Computed values

Crystal & Symmetry & Method & Mean atomic volume [Å^3/atom] \\
\hline
Sr7CaMn2Fe6O24 & Amm2 & r2SCAN+U & 11.3 \\